r²SCAN+rVV10 gives GePbS2 (space group Pmc21) a static dielectric constant of 35.2.